DFT results

PBEsol+D3(BJ) run on Au4C6Se5S in P1, #1 (remark: doubtful: it includes the strain energy of another functional's geometry) finished: E_mix (ref. Au2C3S3 and Au2C3Se3, both P-1) = 3.133 meV per atom